Task: estimate the r2SCAN+rVV10//rev-vdW-DF2 result for CH2NH/IrAl(110) with mixed Al/Ir termination (remark: the same calculation in rev-vdW-DF2 missed its lab check on binding energies).
Answer: harmonic Gibbs free energy of adsorption at 10 Pa and 200 °C -0.49 eV, harmonic Gibbs free energy of adsorption at 10 Pa and 300 °C -0.21 eV and harmonic Gibbs free energy of adsorption at 10 Pa and 400 °C 0.06 eV